a-SiO2 slab with 4.1 surface OH per nm², reaction [C2H2N3]* + HfCp(NMe2)3 → NMe2* + [C2H2N3]Hf(C5H5)(NMe2)2 (HfCp(NMe2)3 = (cyclopentadienyl)tris(dimethylamido)hafnium) at a full inhibitor layer of 1,2,4-triazole (bound by triazole + OH* → C2H2N3* + H2O; 3.4 per nm²), 1.45 nm² slab cell, gas phase at 10 Pa / transition-state theory on optB88-vdW//r²SCAN+rVV10 (remark: not checked against measurements; a higher saddle may lie on the way; an unconfirmed saddle; one patch of a glass that a learned potential made; the slab has a lower form; with estimated vibrations) / E_a(from adsorbed state, 250 °C) in the Arrhenius rate law: 0.38 eV / log10 of the surface reaction rate constant relative to the adsorbed state, k in s⁻¹, T = 250 °C: 7.6 / log10 of the probability of reaction per gas-surface collision at 250 °C: -1.6